Simulation summary

According to LAK, YSb (space group F-43m) has a ΔE relative to the B1 phase of 436.4 meV/atom.
According to EAM (force field), Fe₆Co₂PtNi₃ (space group Pm) (under biaxial strain of -1.2% in the (001) plane) has an average volume per atom of 11 Å3/atom.
At the LDA level, Ca₂MgPdHg (space group Imm2) shows a theoretical energy gap of 0.0 eV.
At the PBE level, ordered Sn₀.₅Si₀.₅O₂ (space group Pnc2) (sheared by +1.12% between the [001] and [010] axes) shows an avg. NN distance rNN of 1.770 angstrom, a minimum distance from Sn to its nearest neighbors of 2.036 angstrom and a d_max from Sn to its first coordination shell of 2.137 angstrom.
According to PBEsol, 15R-SiC (space group R3m) (+1.5% biaxial strain in the (0001) plane, other dimensions held) has an avg. NN distance rNN of 1.898 angstrom, a minimum distance from Si to its nearest neighbors of 1.895 angstrom and a d_max from Si to its first coordination shell of 1.911 angstrom.
According to PBEsol, TiNiGe₂ (space group Pmn2₁) (under biaxial strain of -2.25% in the (001) plane) has a theoretical energy gap of 0.0 eV.
At the PBEsol level, Li₄Ti₂PbSiO₁₀ (space group P-4m2) shows an average volume per atom of 11 Å3/atom.
According to PBEsol, In₄Sb₃N (space group P-43m) (remark: doubtful: it includes the strain energy of another functional's geometry) has a formation enthalpy of 0.1 eV/atom.
At the rVV10 level, PtMo₃Te₈ (space group Pmm2) (under biaxial strain of -0.75% in the (010) plane) shows a d_max from Mo to its first coordination shell of 3.083 angstrom and a perpendicular strain ε⊥ along the (010) normal of 0.650 %.
At the r²SCAN level, LiGaSiO4 (space group C2/m) shows a Li-site bond length averaged over the 6 nearest neighbours of 2.059 angstrom.
According to PBEsol, CoIr₃Sn₄ (space group R3) has an average volume per atom of 17 Å3/atom.
According to PBE, W₃MoS₇Se (space group P3m1) ([1-100] axis strained by -1.5%, remaining dimensions unchanged) has a theoretical energy gap of 0.7 eV.
According to r²SCAN, Ba₂PbSn₃O₉ (space group P4/mmm) has an average volume per atom of 14 Å3/atom.
At the PBE level, Ti₃Mo₃Al₂C₄ (space group P3m1) (under biaxial strain of +2% in the (10-10) plane) shows a lattice parameter c of 19.07 angstrom, a ρ of 5.758 g/cc, an avg. NN distance rNN of 2.227 angstrom, a minimum distance from Mo to its nearest neighbors of 2.098 angstrom, a d_max from Mo to its first coordination shell of 2.244 angstrom and a perpendicular strain ε⊥ along the (10-10) normal of -1.106 %.
According to LDA, BaSrRu₂O₆ (space group Imm2) (+2% (001) biaxial strain, out-of-plane dimension fixed) (remark: doubtful) has a magnetic moment per atom of 0.3 μB/atom.
At the PBE level, BaCaZr₂O₆ (space group Amm2) shows a unit-cell parameter a of 8.333 angstrom, a lattice constant b of 5.890 angstrom, a lattice parameter c of 6.013 angstrom, a ρ of 5.130 g/cc, an avg. NN distance rNN of 2.160 angstrom and a minimum nearest-neighbour distance for Zr of 2.041 angstrom.